{"compound": "an extra La atom in amorphous Ir45Ta55", "system": "relaxed from the largest voids, mean over sites", "method": "r2SCAN", "remark": "this method missed its lab check; a learned potential made the glass; other atoms move most in some hops; some hops end in hardly any well; single hops understate the barrier to diffusion", "barrier of the easiest single hop [eV]": 2.24}